InAlSe3 (Cm), bands: hse06, direction: fastest, kelvin: 300, field: 100, length: 50; ensemble Monte Carlo (on r2SCAN's valleys corrected by HSE06); peak electron drift velocity 1.46 10⁷ cm/s; applied field needed to bring electrons to 90% of their highest drift velocity 34 kV/cm; electric field at peak electron drift velocity 45 kV/cm; electron velocity roll-off from the peak field Ep to 2E_p 30 %; electron vd (100 kV/cm) 0.97 10⁷ cm/s; electron ⟨E⟩ at 100 kV/cm 0.458 eV
Hg2GaTe3I (Cm), bands: hse06, direction: fastest, kelvin: 300, field: 100, length: 50; ensemble Monte Carlo (on r2SCAN's valleys corrected by HSE06); peak electron drift velocity 0.91 10⁷ cm/s; applied field needed to bring electrons to 90% of their highest drift velocity 12 kV/cm; electron velocity roll-off from the peak field Ep to 2E_p 19 %; electron vd (100 kV/cm) 0.46 10⁷ cm/s; electron ⟨E⟩ at 100 kV/cm 0.512 eV; electron v_avg from x = 0 to 50 nm under an applied field of 100 kV/cm 2.38 10⁷ cm/s
CuAlS2 (P4_12_12), bands: hse06, direction: fastest, kelvin: 300, field: 100, length: 50; ensemble Monte Carlo (on r2SCAN's valleys corrected by HSE06); peak electron drift velocity 1.38 10⁷ cm/s; electron vd (100 kV/cm) 1.11 10⁷ cm/s; electron v_avg from x = 0 to 50 nm under an applied field of 100 kV/cm 1.67 10⁷ cm/s
AgGa2AsS2 (P-4m2), bands: hse06, direction: fastest, kelvin: 300, field: 100, length: 50; ensemble Monte Carlo (on r2SCAN's valleys corrected by HSE06); peak electron drift velocity 1.88 10⁷ cm/s; applied field needed to bring electrons to 90% of their highest drift velocity 17 kV/cm; electric field at peak electron drift velocity 24 kV/cm; electron velocity roll-off from the peak field Ep to 2E_p 28 %; electron vd (100 kV/cm) 0.94 10⁷ cm/s; electron ⟨E⟩ at 100 kV/cm 0.646 eV